Calculated properties

Calculations on the reactant complex (RC) for the ligand-exchange reaction Pt(CH3)2F4 + Al(CH3)3 → Pt(CH3)3F3 + Al(CH3)2F in the gas phase (singlet state) with PBE0-D3(BJ)//ωB97X-D3(BJ) (remark: not checked against measurements) yield a H(298 K) − ΣH(free reactants, 298 K) of -76.4 kJ mol⁻¹.